Simulation summary

| Formula | Symmetry | System | Functional | Result |
|---|---|---|---|---|
| beta-Si3N4 | P63/m | N on Si's site, charge +2, spin 1/2, about Cs symmetry, nucleus: N with 3 N at 1.33 to 1.35 Å, part of the defect, 2.58 Å from the atom with the most spin | DFT-HSE06 | isotropic ¹⁴N hfcc -0.15 MHz; b(¹⁴N) in A∥ = a + 2b 0.21 MHz; quadrupolar coupling constant CQ for nitrogen-14 -0.59 MHz; asymmetry of the EFG tensor 0.00; spin density integrated over the atom's Voronoi cell -0.001 electrons |
| gallium nitride (GaN) | - | lithium-for-gallium substitution (LiGa), charge 0, spin 1, about Cs symmetry, nucleus: N with 3 Ga at 1.89 to 1.91 Å and 1 Li at 1.91 Å, 3.4 Å from the atom with the most spin, mean of 2 alike | DD-PBE0 on HSE06 geometries | isotropic ¹⁴N hfcc 2.40 MHz; b(¹⁴N) in A∥ = a + 2b 1.61 MHz; quadrupolar coupling constant CQ for nitrogen-14 -1.74 MHz; spin density integrated over the atom's Voronoi cell 0.072 electrons |